DFT results

According to ωB97X-D3(BJ), the metathesis reaction IrCl3 + SiH2Cl2 → IrHCl2 + SiHCl3 in the gas phase has an Ir–H internuclear separation for the new bond in the first-listed product of 1.54 Å, a Mayer bond order of the new Ir-H bond in the first product of 0.98, a partial atomic charge (Hirshfeld) on Ir in product 1 of 0.21 e, an interatomic distance R(Si-Cl) of the newly created bond in the second product of 2.03 Å, a Mayer bond order of the new Si-Cl bond in the second product of 1.22 and a Hirshfeld partial charge q(Si) in the second product of 0.35 e.